According to r²SCAN, tetragonal Sc₂MnRh₅B₂ (space group P4/mbm, no. 127) has an interband ε2 (3 eV) of 14 and an interband ε2 (5 eV) of 11. At the r²SCAN level, tetragonal CuAg₂Au (space group I4/mmm, no. 139) shows an interband ε2 (0.5 eV) of 88, an interband ε2 (0.75 eV) of 27, an interband ε2 (1 eV) of 9.9, an interband ε2 (1.25 eV) of 4.8, an interband ε2 (1.5 eV) of 2.6 and an interband ε2 (2 eV) of 2.4. According to r²SCAN, cubic YCo₄Al (space group F4̄3m, no. 216) has an interband ε2 (0.5 eV) of 112, an interband ε2 (0.75 eV) of 76, an interband ε2 (1 eV) of 33, an interband ε2 (1.25 eV) of 25, an interband ε2 (1.5 eV) of 23 and an interband ε2 (2 eV) of 23. At the r²SCAN level, hexagonal Y₂CuAl₃ (space group P6₃/mmc, no. 194) shows an interband ε2 (3 eV) of 12 and an interband ε2 (5 eV) of 9.4. According to r²SCAN, tetragonal Zr₃Mn₂Pd (space group P4/mmm, no. 123) has an interband ε2 (3 eV) of 10 and an interband ε2 (5 eV) of 9.2. At the r²SCAN level, Dy2Ni3Si5 (space group Ibam) shows an interband ε2 (3 eV) of 15 and an interband ε2 (5 eV) of 11. At the r²SCAN level, tetragonal SrIn₄Sn₄ (space group P4₂/nmc, no. 137) shows an interband ε2 (3 eV) of 12 and an interband ε2 (5 eV) of 2.9. At the r²SCAN level, orthorhombic ZnIn₆Ga (space group Amm2, no. 38) shows an interband ε2 (3 eV) of 4.5 and an interband ε2 (5 eV) of 0.98. According to r²SCAN, tetragonal Sc₂MgTiO (space group P4/mmm, no. 123) has an interband ε2 (0.5 eV) of 32, an interband ε2 (0.75 eV) of 44, an interband ε2 (1 eV) of 34, an interband ε2 (1.25 eV) of 24, an interband ε2 (1.5 eV) of 23 and an interband ε2 (2 eV) of 14. At the r²SCAN level, tetragonal TiVIn₂ (space group P4/mmm, no. 123) shows an interband ε2 (0.5 eV) of 40, an interband ε2 (0.75 eV) of 34, an interband ε2 (1 eV) of 24, an interband ε2 (1.25 eV) of 16, an interband ε2 (1.5 eV) of 17 and an interband ε2 (2 eV) of 22. According to r²SCAN, rhombohedral Sr₂Au₁₅Sb₂ (space group R3̄m, no. 166) has an interband ε2 (0.5 eV) of 101, an interband ε2 (0.75 eV) of 59, an interband ε2 (1 eV) of 46, an interband ε2 (1.25 eV) of 31, an interband ε2 (1.5 eV) of 24 and an interband ε2 (2 eV) of 15. At the r²SCAN level, monoclinic Ca₃AuSi₃ (space group C2/m, no. 12) shows an interband ε2 (0.5 eV) of 9.0, an interband ε2 (0.75 eV) of 8.8, an interband ε2 (1 eV) of 13, an interband ε2 (1.25 eV) of 12, an interband ε2 (1.5 eV) of 12 and an interband ε2 (2 eV) of 15. At the r²SCAN level, rhombohedral YMgRh₄Sb₂ (space group R3̄m, no. 166) shows an interband ε2 (0.5 eV) of 49, an interband ε2 (0.75 eV) of 49, an interband ε2 (1 eV) of 23, an interband ε2 (1.25 eV) of 19, an interband ε2 (1.5 eV) of 21 and an interband ε2 (2 eV) of 16. At the r²SCAN level, orthorhombic Mn₃Ge (space group Pmmn, no. 59) shows an interband ε2 (3 eV) of 16 and an interband ε2 (5 eV) of 11. At the r²SCAN+rVV10 level, rhombohedral In₂Nb₃S₆ (space group R32, no. 155) shows an interband ε2 (3 eV) of 13 and an interband ε2 (5 eV) of 13. According to r²SCAN, orthorhombic Mg₄AuIn (space group Pmmm, no. 47) has an interband ε2 (0.5 eV) of 59, an interband ε2 (0.75 eV) of 31, an interband ε2 (1 eV) of 23, an interband ε2 (1.25 eV) of 16, an interband ε2 (1.5 eV) of 17 and an interband ε2 (2 eV) of 26. At the r²SCAN level, γ-zirconium monohydride shows an interband ε2 (0.5 eV) of 30, an interband ε2 (0.75 eV) of 24, an interband ε2 (1 eV) of 24, an interband ε2 (1.25 eV) of 21, an interband ε2 (1.5 eV) of 19 and an interband ε2 (2 eV) of 15. At the r²SCAN+rVV10 level, rhombohedral Ge₄P₃ (space group R3̄m, no. 166) shows an interband ε2 (0.5 eV) of 52, an interband ε2 (0.75 eV) of 40, an interband ε2 (1 eV) of 37, an interband ε2 (1.25 eV) of 53, an interband ε2 (1.5 eV) of 55 and an interband ε2 (2 eV) of 58. According to r²SCAN, CaRhIrGa2 (space group I-4m2) has an interband ε2 (0.5 eV) of 23, an interband ε2 (0.75 eV) of 19, an interband ε2 (1 eV) of 46, an interband ε2 (1.25 eV) of 42, an interband ε2 (1.5 eV) of 27 and an interband ε2 (2 eV) of 18. At the r²SCAN level, trigonal La₃Mg₂Ga (space group P3̄m1, no. 164) shows an interband ε2 (3 eV) of 11 and an interband ε2 (5 eV) of 6.0. According to r²SCAN, Ru2NiSi (space group P4/mmm) has an interband ε2 (3 eV) of 17 and an interband ε2 (5 eV) of 8.9. At the r²SCAN level, SrPdAuSi2 (space group I-4m2) shows an interband ε2 (0.5 eV) of 43, an interband ε2 (0.75 eV) of 27, an interband ε2 (1 eV) of 18, an interband ε2 (1.25 eV) of 15, an interband ε2 (1.5 eV) of 13 and an interband ε2 (2 eV) of 10. At the r²SCAN level, tetragonal ScMg₂In₅ (space group I4/mmm, no. 139) shows an interband ε2 (0.5 eV) of 111, an interband ε2 (0.75 eV) of 64, an interband ε2 (1 eV) of 47, an interband ε2 (1.25 eV) of 46, an interband ε2 (1.5 eV) of 37 and an interband ε2 (2 eV) of 22. According to r²SCAN, hexagonal La₂RuAl₃ (space group P6₃/mmc, no. 194) has an interband ε2 (0.5 eV) of 22, an interband ε2 (0.75 eV) of 41, an interband ε2 (1 eV) of 41, an interband ε2 (1.25 eV) of 29, an interband ε2 (1.5 eV) of 34 and an interband ε2 (2 eV) of 26. According to r²SCAN, Mo2Al8Si (space group C2/m) has an interband ε2 (0.5 eV) of 55, an interband ε2 (0.75 eV) of 27, an interband ε2 (1 eV) of 19, an interband ε2 (1.25 eV) of 21, an interband ε2 (1.5 eV) of 19 and an interband ε2 (2 eV) of 21. At the r²SCAN level, Ca2YRh9 (space group R-3m) shows an interband ε2 (3 eV) of 13 and an interband ε2 (5 eV) of 5.3. At the r²SCAN+rVV10 level, monoclinic Pt₃RhTe₈ (space group C2/m, no. 12) shows an interband ε2 (3 eV) of 12 and an interband ε2 (5 eV) of 6.2. According to r²SCAN, orthorhombic YPdIn₂ (space group Cmcm, no. 63) has an interband ε2 (0.5 eV) of 43, an interband ε2 (0.75 eV) of 32, an interband ε2 (1 eV) of 35, an interband ε2 (1.25 eV) of 23, an interband ε2 (1.5 eV) of 23 and an interband ε2 (2 eV) of 18. According to r²SCAN, rhombohedral LaCo₂Ru (space group R3̄m, no. 166) has an interband ε2 (0.5 eV) of 39, an interband ε2 (0.75 eV) of 50, an interband ε2 (1 eV) of 25, an interband ε2 (1.25 eV) of 29, an interband ε2 (1.5 eV) of 30 and an interband ε2 (2 eV) of 28. At the r²SCAN level, tetragonal Mg₂AgGa₉ (space group P4/mmm, no. 123) shows an interband ε2 (0.5 eV) of 163, an interband ε2 (0.75 eV) of 143, an interband ε2 (1 eV) of 123, an interband ε2 (1.25 eV) of 67, an interband ε2 (1.5 eV) of 37 and an interband ε2 (2 eV) of 17. According to r²SCAN, Cu2SeS (space group P-4m2) has an interband ε2 (0.5 eV) of 40, an interband ε2 (0.75 eV) of 21, an interband ε2 (1 eV) of 6.6, an interband ε2 (1.25 eV) of 3.3, an interband ε2 (1.5 eV) of 1.8 and an interband ε2 (2 eV) of 0.67. According to r²SCAN, Au3SnSb2 (space group I4/mmm) has an interband ε2 (3 eV) of 7.1 and an interband ε2 (5 eV) of 3.4.